Calculated properties

- Al₄GaIn₃SbAs₇ (No. 6), (100) in-plane biaxial strain of +1.2%: HSE06 theoretical VBM–CBM gap 0.8 eV